[rVV10] trigonal ZrTiSe3Te (P3m1): ΔH_f = -1.09 eV atom⁻¹
[optB88-vdW] tetragonal Ga4PAs2Sb (I-4) (remark: doubtful: it includes the strain energy of another functional's geometry): ΔH_f = -0.28 eV atom⁻¹
[RPA@r²SCAN] hexagonal ZrAs (P63/mmc), started as NiAs type (remark: doubtful: it includes the strain energy of another functional's geometry): ΔH_f = -1.17 eV atom⁻¹
[hybrid DFT (HSE06)] K2WO4 (I-42m): ΔH_f = -2.17 eV atom⁻¹ [expt.: K2WO4 (C2/m): formation enthalpy -1510.3 kJ/mol]